[r2SCAN+rVV10] W(110) surface carrying 4.7 adsorbed fluorine atoms per nm², with no termination before adsorption, simulation cell with a 0.85 nm² cross-section parallel to the surface (remark: from a provisional projection): mean F-W ICOHP (added F bonded to 3 W) = -2.02 eV, mean F-W bond order ICOBI (added F bonded to 3 W) = 0.21